| crystal | space group | case | theory | computed band gap Eg [eV] |
|---|---|---|---|---|
| hexagonal Zr3Ti3GeSi2 | #189 | (10-10) facet, thickness t = 18.2 Å | r2SCAN meta-GGA | 0.00 |
| tetragonal CaIrNiP2 | #119 | - | HSE06 hybrid DFT | 0.00 |
| cubic V3Ru | #225 | (110) facet, thickness t = 8.4 Å | HISS | 0.00 |
| tetragonal ordered Ba2.5Sr0.5LaIn4 | #139 | - | HSEsol | 0.00 |
| monoclinic HgP2 | #8 | - | HSE06 hybrid DFT | 0.78 |
| monoclinic ordered Cs0.5Rb0.5SbS2 | #5 | (100) facet, thickness t = 7.9 Å | HSEsol | 2.74 |
| orthorhombic ordered CoTeCl0.5Br0.5 | #25 | - | HSE06 hybrid DFT | 0.00 |
| tetragonal TaVW4Mo2 | #115 | - | GGA-PBEsol | 0.00 |